Simulation summary

Task: estimate the DFT-r2SCAN result for S at an interstitial site in rhombohedral C₂Mo₃ in R3̄c.
Answer: binding energy of a single interstitial S atom -2.06 eV, volume occupied by a single inserted S atom 11.1 Å³ and total magnetic moment of the cell with one extra S atom relative to the pristine cell 0.00 Bohr magnetons

Q: What does DFT-r2SCAN give for S at an interstitial site in hexagonal Co₁₃Pt₃ in P6̄m2?
A: The binding energy of a single interstitial S atom is -1.15 eV, the volume occupied by a single inserted S atom is 16.5 Å³ and the total magnetic moment of the cell with one extra S atom relative to the pristine cell is -0.53 Bohr magnetons.

Task: estimate the DFT-r2SCAN result for S at an interstitial site in tetragonal AgIn₈La₂ in P4/mmm (remark: with one In atom pushed out of its site, with the framework broken).
Answer: binding energy of a single interstitial S atom 1.62 eV

Task: estimate the DFT-r2SCAN result for interstitial S in Sc2NiAl8 in P4/mmm.
Answer: binding energy of a single interstitial S atom -1.41 eV, volume occupied by a single inserted S atom 18.9 Å³ and total magnetic moment of the cell with one extra S atom relative to the pristine cell 0.00 Bohr magnetons